First-principles data

When C<sub>4</sub>H<sub>8</sub>CrO<sub>5</sub> (space group #15) is calculated with r2SCAN+U+rVV10, the average spin moment per Cr atom including induced moments is 4 Bohr magnetons.

When Ba<sub>2</sub>FeO<sub>3</sub>Br (space group #129) is calculated with r²SCAN, the average spin moment per Fe atom including induced moments is 4.76 Bohr magnetons.